added Nb atom in a-SiCN:H (H content 39 at.%), average of the lowest-energy sites of the cells by HSE06 on r²SCAN geometries (remark: not checked against measurements; the glass is a bond-switching model; inside a band) → (2+/3+) defect level above the top of the valence band -0.01 eV
wurtzite aluminum nitride (P63mc), Hf(Al)-V(N), charge -1, spin 1/2, about C1 symmetry, nucleus: Al with 3 N at 1.93 to 1.95 Å, 2.83 Å from the atom with the most spin by r²SCAN on HSE06 geometries → aluminum-27 nuclear quadrupole coupling eQV_zz/h -5.17 MHz, local spin population from Voronoi analysis 0.166 electrons
zinc-blende gallium arsenide (F-43m), Ga(As)-N(As), ground-state structure at each charge state q by hybrid DFT (HSE06) → relaxation volume for q = -1, EF at the VBM -25.3 Å3, V_rel (q = -1, EF = CBM) -44.2 Å3, lowest (most negative or least positive) strain derivative of the formation energy among defect orientations, (001) biaxial tension, charge state -1, Fermi level at the valence band maximum 86 meV/%, biaxial strain coefficient of the defect formation energy ((001) plane, tensile positive), highest value over all orientations, charge state -1, Fermi energy at the valence-band edge 153 meV/%, strain sensitivity of the defect formation energy under [110] uniaxial tensile stress, signed minimum over orientations (q = -1, Fermi level at VBM) 37 meV/%, max ∂E_form/∂ε for [110] uniaxial stress, tension positive, maximum taken over orientations, charge state q = -1, εF = VBM 76 meV/%
ligand-cation channel of electron-impact ionization of Mg(OH)(Me-amd) vapor, giving rearranged Me-amd⁺, neutral Mg(OH) and 2 e⁻, Me-amd: N,N'-dimethylacetamidinato by r²SCAN-D4//ωB97X-D3(BJ) (remark: not checked against measurements) → thermodynamic threshold (T = 0 K) 12.33 eV
a 4-atom Sn cluster on bare ZrN(100), lowest form found, unreacted with the surface by DFT (PBEsol) (remark: the same calculation in r2SCAN+rVV10 missed its lab check) → island binding energy per atom with respect to well-separated adatoms (> 0 if bound) -0.01 eV, energy cost of splitting off one atom as an isolated adatom -0.05 eV, fragmentation energy into adsorbed clusters of 2 and 2 atoms -0.13 eV
RhSi (rhodium silicide) (Pnma), vacancy-mediated migration of Mg, at a Si lattice site with a paired Si vacancy, cell axes ordered b < a < c, rich limits bounded by the pure elements or by spontaneously forming vacancies, no competing compounds included by RPBE on r²SCAN geometries (remark: the same calculation in r2SCAN missed its lab check; diffusion in real samples may be far faster) → diffusion activation energy at the equilibrium vacancy concentration under Rh-rich conditions 1.93 eV, diffusion activation energy at the equilibrium vacancy concentration under Si-rich conditions 3.51 eV
polar orthorhombic hafnium oxide (Pca21), Sr(Hf)-V(O), charge +1, spin 1/2, on the O site with 3 Hf at a mean 2.10 Å, about C1 symmetry, nucleus: Hf with 7 O at 2.09 to 2.24 Å, 3.79 Å from the atom with the most spin by hybrid DFT (HSE06) (remark: this charge is never the stable one; the electron may be partly the host's own; the isotropic part lacks core polarization) → isotropic hyperfine coupling constant of ¹⁷⁷Hf -10.3 MHz, ¹⁷⁷Hf dipolar HFC A_dip (A∥ = A_iso + 2A_dip) 1.11 MHz
aqueous cleavage of the Ga-O bond of Ga(OH)2(H2O)-OIn(OH)2(H2O) (a cluster model of an oxide of In, Ga, Zn or Sn, such as IGZO or ITO) by F⁻, extra explicit waters: 3, etchant: 1 M, path: new group binds to the metal first by PBE0-D3(BJ)/SMD//B3LYP-D4 (remark: this method missed its lab check; the change with temperature is unreliable; the metal has fewer neighbors than in many solids, so may react far more easily than its film; the metal may hold too few waters; ωB97M-V's barriers on metals are below measured ones; forms with a further bridge, which can be much lower, were left out) → log10 of the Eyring rate constant per bond (s⁻¹) at 80 °C and 1 M etchant 8.5
W (tungsten) (Pm-3n), Ca(W) center, lowest-energy inequivalent site by optB86b-vdW on r²SCAN geometries (remark: not checked against measurements) → dissolution energy of Ca, referenced to bulk Ca 3.49 eV
reaction Ru(cymene)(tmm)* → Ru(CH2C(CH)CH2)(cymene)* + H* on Ru(0001) precovered with 1.9 tmm per nm², 1.59 nm² cell, cymene: p-cymene, tmm: trimethylenemethane by harmonic transition-state theory on optB88-vdW//rev-vdW-DF2 (remark: the same calculation in rev-vdW-DF2 missed its lab check on clean surfaces' barriers; the barrier may be too low, as DFT didn't follow the whole path; may be too fast, as any rise to the separated fragments isn't counted) → lg(k_fwd/s⁻¹) at 200 °C 6.9, lg(k_fwd/s⁻¹) at 300 °C 7.7, lg(k_fwd/s⁻¹) at 400 °C 8.3
aqueous cleavage of the Sn-O bond of Sn(CH3)2(OH)-OSn(OH)2CH3 (a cluster model of a tin-oxo resist) by acid hydrolysis with H3O⁺, hydrolytic pathway, 1 M etchant, 3 added explicit waters by LC-ωPBE-D3(BJ)/SMD//B3LYP-D4 (remark: this method missed its lab check; rough, as its top isn't a saddle; the metal has fewer neighbors than in many solids, so may react far more easily than its film; the metal may hold too few waters; ωB97M-V's barriers on metals are below measured ones; forms with a further bridge, which can be much lower, were left out) → Δ‡G at 25 °C (greatest increase from the reactants or any preceding local minimum) 33.0 kJ mol⁻¹, log10 of the Eyring rate constant per bond (s⁻¹) at 25 °C and 1 M etchant 7.0
reaction Co(acac)2(g) + 5/3 (CH3)2NNH2(g) → Co(s) + 5/3 CH3NCH2(g) + 5/3 HCN(g) + 4 CO(g) + 13/3 CH4(g), acac: acetylacetonate by RPBE//rev-vdW-DF2 (remark: this method missed its lab check, putting depositions too far uphill) → ΔEel for the reaction 2.16 eV, ΔG at 200 °C with each gas at 1 bar -5.36 eV, ΔG at 300 °C with each gas at 1 bar -6.74 eV, ΔG at 400 °C with each gas at 1 bar -8.11 eV
Ge(100)-2×1 fully covered by H-Ge-Ge-H dimers, recoil ejection of H from the surface, θ = 50° from the outward normal, φ random over open azimuths, highest atom H bound to the surface by 1 H-Ge bond, ER = 3.892 eV, 1.28 nm² cell, T = 0 K, one trajectory by r²SCAN molecular dynamics → ΔE_pot at 3.66 fs 1.76 eV, ΔE_pot at 10.35 fs 2.93 eV, ΔE_pot at 21.11 fs 3.12 eV, ΔE_pot at 33.11 fs 3.13 eV, ΔE_pot at 45.91 fs 3.14 eV
the aqueous cleavage of the Ge-Ge bond of GeH3-GeH3 (a cluster model of germanium) by HF2⁻ with NH4⁺, 3 further explicit waters, etchant at 1 mol/L, its parts already together, direct path with no adduct by ωB97M-V/C-PCM//B3LYP-D4 (remark: this method missed its lab check; ωB97M-V's barriers for Ge and SiGe are far above those from measured etch rates) → Δ‡G at 25 °C (greatest increase from the reactants or any preceding local minimum) 155.1 kJ mol⁻¹, log10 k (Eyring, per bond, k in s⁻¹, 25 °C, 1 M preassociated etchant) -14.4
reaction Ti(CH3)2(Cp)* → Ti(CH3)(Cp)* + CH3* on Si-terminated TiSi(210) (axes b < c < a) by rev-vdW-DF2 (remark: this method missed its lab check) → activation energy (Ea) relative to the adsorbed reactant state 0.50 eV
product complex of the gas-phase ligand exchange GeH4 + Al(N(CH3)2)3 → GeH3N(CH3)2 + AlH(N(CH3)2)2, spin singlet by ωB97X-D3(BJ) → d(Al–H) for the bond formed by the reaction 1.60 Å, Mayer bond order of the new Al–H bond made by the reaction 1.00
clean (-111)-oriented monoclinic ZrO2 surface, surface Zr atom (bonded to 6 O and H; 1.4 Å below the adsorbate-free surface's top heavy atom) beside intact adsorbed SiH2(NHtBu)2, surface coverage 0.75 nm⁻² by r²SCAN ΔSCF on r²SCAN+rVV10 geometries (remark: its lab check passed, but had no case like this; its calibration, in a metal, may not carry over; less sure for a transition metal in a compound) → Zr 3d5/2 BE (vs. E_vac of the adsorbate-free surface, one-point calibration to experiment) 186.73 eV
amorphous Ga-Zn mixed oxide with a molar Ga-to-Zn ratio of 1:1, Ga atom (bonded to 4 O; 3.66 Å from the defect) at an O vacancy (charge +2; the missing O was bonded to 2 Ga and 1 Zn; nearest metals Zn at 2.1 Å, Ga at 2.1 Å, Ga at 2.5 Å, Ga at 3.1 Å and Ga at 3.7 Å) by LAK on r²SCAN geometries (remark: such values missed their lab check; a learned potential made the glass; includes a lasting rearrangement of the glass) → C_Q (e²qQ/h) of ⁷¹Ga -13.4 MHz
O interstitial near where HfO2 meets the (0001) face of GaN, 0.5 Å into the GaN from interface 1, the Ga face, (0001), of GaN against HfO2, bonded to 4 Ga at charge +1, bonded to 1 Ga + 1 Hf + 1 N at charge 0 by hybrid DFT (HSE06) (remark: one site in one model; shallow levels aren't counted; includes a wider rearrangement of the stack; the defect moves or rebonds away from this site; its depth differs with its charge) → preferred charge state in the p-type limit (Fermi level at the GaN VBM) 1 e, stable charge state at the CBM of GaN 0.00 e
reaction Cu(acac)2* → Cu(acac)* + acac* on Al-terminated θ-CuAl2(001) precovered with 1.6 acac per nm², 1.83 nm² cell, acac: acetylacetonate by optB88-vdW//rev-vdW-DF2 (remark: the same calculation in rev-vdW-DF2 missed its lab check on clean surfaces' barriers; the surface itself rearranges; the layer rearranges into a higher form than its reference, and a lower one may exist; an adsorbed state may be short-lived; it may split as it lands; the saddle has no imaginary mode on a rigid slab; the saddle is mainly another motion than the bond's breaking) → activation energy (Ea) relative to the adsorbed reactant state 0.15 eV
SiC (silicon carbide) (P63mc), interstitial copper atom at a (0001) single Shockley fault (1SSF) with (4,2) stacking, 6H polytype, Zhdanov stacking sequence running towards the silicon face, in the +1 charge state by HSE06 on r²SCAN geometries (remark: not checked against measurements) → guest–fault segregation energy from the favourable side of the polar fault, lowest site near its centre, negative if bound -0.002 eV
amorphous WO3, reaction W-O + H2O → W-OH + H-O of one molecule with one W-O bond, at one 1.84 Å bond picked for a low product, with the attacked W bonded to 4 O, and the leaving O to 2 W at an angle of 122° to the bond, with the molecule beside it, before it reacts by r²SCAN+rVV10 (remark: a learned potential made the glass; other bonds change too; its cells are open ones, with large voids) → interatomic distance from the attacked W center to the leaving-group O 2.02 Å, distance between the attacked W and the O of the molecule 2.17 Å, separation of the migrating hydrogen from the molecule-derived oxygen 0.97 Å, O(leaving)–H(transferred) distance 2.28 Å
(101) surface of α-cristobalite SiO2 with 4.9 Q³ silanols/nm², band of the O-H stretch of weakly hydrogen-bonded OH bonded to Si (the lower in wavenumber of 2 such; 2 modes per cell) at the reacting site before the step O-H* + SiPh(OMe)3 → O-SiPh(OMe)2* + MeOH, simulation cell of 1.6 nm² by DFT (PBEsol) (remark: such values missed their lab check in r2SCAN+rVV10) → harmonic freq. (intensity-weighted avg.) 3492 cm-1
Pd2Al3 (P-3m1), free-standing 0.74 nm diameter [10-10] nanowire, 20 atoms per repeat, as Al12Pd8, 300 K, current along the wire, by projection on atomic spheres by DFT (r2SCAN) (remark: partly reconstructed from the ideal cut; a lower structure may have been missed) → ballistic conductance projected onto the under-coordinated atoms, normalised to the total 83.0 %
polar orthorhombic (Pca21) Hf0.5Zr0.5O2 with Y on 12.5% of the cation sites and compensating vacancies on 3.12% of the O sites, epitaxially strained to the (001) plane of the polar phase at 0% biaxial strain, in its own lowest-energy orientation, single Hf14Zr14Y4O62 SQS by r²SCAN+rVV10 (remark: not checked against measurements) → ΔE relative to the polar Pca2_1 film 0.0 meV per formula unit
amorphous In-Ga-Zn-O (In:Ga:Zn = 1:3:6), O atom (bonded to 1 In, 2 Ga and 1 Zn; 3.68 Å from the defect) at an O vacancy holding one H (charge +1; as H on metal; the missing O was bonded to 3 In and 1 Zn; nearest metals In at 2.2 Å, In at 2.5 Å, Zn at 2.5 Å, In at 2.5 Å and In at 3.0 Å) by LAK on r²SCAN geometries (remark: such values missed their lab check; a learned potential made the glass; the sign means little, as η is near 1) → electric quadrupole coupling constant C_Q of the O-17 nucleus 1.71 MHz
amorphous In-Ga-Zn-O (In:Ga:Zn = 1:3:2), Zn atom (bonded to 4 O at 1.92 to 2.01 Å), defect-free quenched configuration #8 by LAK on r²SCAN geometries (remark: such values missed their lab check; a learned potential made the glass) → ⁶⁷Zn quadrupolar coupling constant C_Q 8.2 MHz
the reaction Si2H6* → SiH3SiH2* + H* on Si-terminated tetragonal MoSi2(112) precovered with 4.0 PF3 per nm², 1.24 nm² cell by optB88-vdW//rev-vdW-DF2 (remark: the same calculation in rev-vdW-DF2 missed its lab check on clean surfaces' barriers; the layer has a lower arrangement that the search missed; the surface itself rearranges; counts from the reactant's rearranged layer; the top may be too high, as its layer is in a higher form than the reactant's; the search may have missed a lower arrangement of the layer; it binds differently on the clean surface) → ΔETS relative to the clean surface (gas-phase reference for both) -0.11 eV
the gas-phase ligand exchange VOCl3 + SiH3N(CH3)2 → VO(N(CH3)2)Cl2 + SiH3Cl by PBE0-D3(BJ)//ωB97X-D3(BJ) (remark: not checked against measurements) → enthalpy of reaction at 298 K -61.6 kJ mol⁻¹
Al- and V-codoped o-HfO2 (Pca2₁), Al at 6.25% and V at 6.25% of the cation sublattice, unstressed, one Hf28Al2V2O64 SQS, uniform polarization inversion, polar → tetragonal → reversed polar by DFT-LDA (remark: not checked against measurements; the tetragonal structure is distorted) → polarisation switching barrier 40.4 meV per formula unit, E_reversed − E_initial (dopants fixed in place) 10.8 meV per formula unit, Psp (half the switching charge along c) 51.1 μC/cm2
the gas-phase dissociative electron attachment e⁻ + TeH(NEt2) → Te(NEt2) + H⁻ by ωB97M-V//ωB97X-D3(BJ) (remark: not checked against measurements) → thermodynamic threshold (T = 0 K) 1.73 eV
bilayer of WSiGeN4 (N-Ge-N-W-N-Si-N from the bottom) on WSiGeN4 (N-Si-N-W-N-Ge-N from the bottom) in AbBcBbA BaAcAaB stacking, stacking notation starts at the bottom, capitals mark anions by HSE06 on r²SCAN+rVV10 geometries (remark: not checked against measurements) → calculated band gap 2.10 eV